Simulation summary

Calculations on monoclinic copper metaphosphate [C2/c] with r2SCAN yield a vibrational contribution to the free energy at 50 K of 97 meV/atom, a vibrational contribution to the free energy at 100 K of 95 meV/atom, a vibrational contribution to the free energy at 200 K of 87 meV/atom, a vibrational contribution to the free energy at 298 K of 74 meV/atom, a vibrational contribution to the free energy at 600 K of 1 meV/atom and a vibrational contribution to the free energy at 1000 K of -146 meV/atom. Calculations on monoclinic ordered Ba0.2Ca0.8Se [C2/m] with r2SCAN+rVV10 yield a vibrational contribution to the free energy at 50 K of 25 meV/atom, a vibrational contribution to the free energy at 100 K of 21 meV/atom, a vibrational contribution to the free energy at 200 K of -1 meV/atom, a vibrational contribution to the free energy at 298 K of -34 meV/atom, a vibrational contribution to the free energy at 600 K of -179 meV/atom and a vibrational contribution to the free energy at 1000 K of -431 meV/atom. With r2SCAN, we obtain for pyrochlore terbium titanate a vibrational contribution to the free energy at 50 K of 62 meV/atom, a vibrational contribution to the free energy at 100 K of 60 meV/atom, a vibrational contribution to the free energy at 200 K of 49 meV/atom, a vibrational contribution to the free energy at 298 K of 30 meV/atom, a vibrational contribution to the free energy at 600 K of -65 meV/atom and a vibrational contribution to the free energy at 1000 K of -246 meV/atom. With r2SCAN, we obtain for monoclinic Zr6C3N2 [C2/m] a vibrational contribution to the free energy at 50 K of 64 meV/atom, a vibrational contribution to the free energy at 100 K of 63 meV/atom, a vibrational contribution to the free energy at 200 K of 55 meV/atom, a vibrational contribution to the free energy at 298 K of 40 meV/atom, a vibrational contribution to the free energy at 600 K of -44 meV/atom and a vibrational contribution to the free energy at 1000 K of -211 meV/atom. Calculations on rhombohedral GST124 [R3m] with r2SCAN+rVV10 yield a vibrational contribution to the free energy at 50 K of 16 meV/atom, a vibrational contribution to the free energy at 100 K of 8 meV/atom, a vibrational contribution to the free energy at 200 K of -24 meV/atom, a vibrational contribution to the free energy at 298 K of -67 meV/atom, a vibrational contribution to the free energy at 600 K of -245 meV/atom and a vibrational contribution to the free energy at 1000 K of -541 meV/atom. Calculations on cubic Ge(SeO3)2 [Pa-3] with r2SCAN yield a vibrational contribution to the free energy at 50 K of 74 meV/atom, a vibrational contribution to the free energy at 100 K of 73 meV/atom, a vibrational contribution to the free energy at 200 K of 64 meV/atom, a vibrational contribution to the free energy at 298 K of 48 meV/atom, a vibrational contribution to the free energy at 600 K of -35 meV/atom and a vibrational contribution to the free energy at 1000 K of -198 meV/atom. Calculations on rhombohedral CaSn2N2 [R-3m] with r2SCAN+rVV10 yield a vibrational contribution to the free energy at 50 K of 49 meV/atom, a vibrational contribution to the free energy at 100 K of 46 meV/atom, a vibrational contribution to the free energy at 200 K of 33 meV/atom, a vibrational contribution to the free energy at 298 K of 10 meV/atom, a vibrational contribution to the free energy at 600 K of -98 meV/atom and a vibrational contribution to the free energy at 1000 K of -298 meV/atom. With r2SCAN, we obtain for trigonal Ba2(BO3)Br [P-3m1] a vibrational contribution to the free energy at 50 K of 65 meV/atom, a vibrational contribution to the free energy at 100 K of 61 meV/atom, a vibrational contribution to the free energy at 200 K of 44 meV/atom, a vibrational contribution to the free energy at 298 K of 19 meV/atom, a vibrational contribution to the free energy at 600 K of -95 meV/atom and a vibrational contribution to the free energy at 1000 K of -300 meV/atom. Calculations on CsV3O8 [P21/m] with r2SCAN yield a vibrational contribution to the free energy at 50 K of 73 meV/atom, a vibrational contribution to the free energy at 100 K of 71 meV/atom, a vibrational contribution to the free energy at 200 K of 60 meV/atom, a vibrational contribution to the free energy at 298 K of 42 meV/atom, a vibrational contribution to the free energy at 600 K of -48 meV/atom and a vibrational contribution to the free energy at 1000 K of -222 meV/atom. With r2SCAN, we obtain for orthorhombic Mg3Nb2O8 [Cmce] a vibrational contribution to the free energy at 50 K of 73 meV/atom, a vibrational contribution to the free energy at 100 K of 72 meV/atom, a vibrational contribution to the free energy at 200 K of 65 meV/atom, a vibrational contribution to the free energy at 298 K of 51 meV/atom, a vibrational contribution to the free energy at 600 K of -28 meV/atom and a vibrational contribution to the free energy at 1000 K of -186 meV/atom. Calculations on YCuSe2 [C2/m] with r2SCAN yield a vibrational contribution to the free energy at 50 K of 25 meV/atom, a vibrational contribution to the free energy at 100 K of 20 meV/atom, a vibrational contribution to the free energy at 200 K of -3 meV/atom, a vibrational contribution to the free energy at 298 K of -37 meV/atom, a vibrational contribution to the free energy at 600 K of -185 meV/atom and a vibrational contribution to the free energy at 1000 K of -441 meV/atom. Calculations on tetragonal Mg14CoMnO16 [P4/mmm] with r2SCAN+U yield a vibrational contribution to the free energy at 50 K of 71 meV/atom, a vibrational contribution to the free energy at 100 K of 71 meV/atom, a vibrational contribution to the free energy at 200 K of 66 meV/atom, a vibrational contribution to the free energy at 298 K of 55 meV/atom, a vibrational contribution to the free energy at 600 K of -16 meV/atom and a vibrational contribution to the free energy at 1000 K of -165 meV/atom. Calculations on orthorhombic SrBiO2Br [Cmcm] with r2SCAN yield a vibrational contribution to the free energy at 50 K of 40 meV/atom, a vibrational contribution to the free energy at 100 K of 36 meV/atom, a vibrational contribution to the free energy at 200 K of 16 meV/atom, a vibrational contribution to the free energy at 298 K of -13 meV/atom, a vibrational contribution to the free energy at 600 K of -142 meV/atom and a vibrational contribution to the free energy at 1000 K of -372 meV/atom. Calculations on monoclinic Pb2HgO2I2 [C2/m] with r2SCAN+rVV10 yield a vibrational contribution to the free energy at 50 K of 27 meV/atom, a vibrational contribution to the free energy at 100 K of 19 meV/atom, a vibrational contribution to the free energy at 200 K of -10 meV/atom, a vibrational contribution to the free energy at 298 K of -49 meV/atom, a vibrational contribution to the free energy at 600 K of -213 meV/atom and a vibrational contribution to the free energy at 1000 K of -488 meV/atom. Calculations on C4H9NaO7 [P-1] with r2SCAN+rVV10 yield a vibrational contribution to the free energy at 50 K of 194 meV/atom, a vibrational contribution to the free energy at 100 K of 192 meV/atom, a vibrational contribution to the free energy at 200 K of 185 meV/atom, a vibrational contribution to the free energy at 298 K of 174 meV/atom, a vibrational contribution to the free energy at 600 K of 117 meV/atom and a vibrational contribution to the free energy at 1000 K of 1 meV/atom. With r2SCAN, we obtain for monoclinic C2AS [P2_1] a vibrational contribution to the free energy at 50 K of 83 meV/atom, a vibrational contribution to the free energy at 100 K of 82 meV/atom, a vibrational contribution to the free energy at 200 K of 74 meV/atom, a vibrational contribution to the free energy at 298 K of 60 meV/atom, a vibrational contribution to the free energy at 600 K of -15 meV/atom and a vibrational contribution to the free energy at 1000 K of -168 meV/atom.